First-principles data

compound  space group  theory  result
Ag5InTe6  C2/m  r2SCAN+rVV10  N(E_F) including spin-orbit coupling 0.39 per eV per atom
MgPt2Al9  I41/amd  r2SCAN meta-GGA  N(E_F) including spin-orbit coupling 0.25 per eV per atom; cohesive energy with SOC 4.09 eV/atom
Hg2SiF5  Cm  r2SCAN+rVV10  N(E_F) including spin-orbit coupling 0.05 per eV per atom
Mg2AgAuGa  P2_1/m  r2SCAN meta-GGA  N(E_F) including spin-orbit coupling 0.27 per eV per atom